Computed values

When a film, in (001) orientation, of MgCu4P2 (thickness: approx. 9 Å, indexing: ordered cell, substitution: Ca for outermost Mg) is calculated with PBEsol, the work function φ is 4.22 eV.